formula  space group  system  functional  remark  ω$_{max}$(Γ) [cm^-1]
Zn2Cd2SeTe3  R3m  -  rev-vdW-DF2  without LO-TO splitting  220
hafnium zirconium molybdenum nitride (HfZrMoN$_3$)  P3m1  -  SevenNet-0 (machine-learned potential)  without LO-TO splitting  481
Cd$_6$S$_3$Se$_2$Te  P31m  -  Stillinger-Weber (force field)  without LO-TO splitting  358
Ge9C  Cm  -  PET-MAD-S 1.6 (machine-learned potential)  without LO-TO splitting  602
strontium zirconium nitride (SrZrN$_2$)  R$\bar{3}$m  -  MACE-MPA-0 (machine-learned potential)  without LO-TO splitting  557
ordered InSe$_{0.75}$S$_{0.25}$  P3m1  -  SevenNet-l3i5+D3(BJ) (machine-learned potential)  without LO-TO splitting  263
Al$_3$P$_2$As  P3m1  on the lattice of Ga3P2As  DFT (PBEsol)  without LO-TO splitting  441
Ga$_3$P$_2$As  Imm2  -  r2SCAN+D3(BJ)-ATM  without LO-TO splitting  381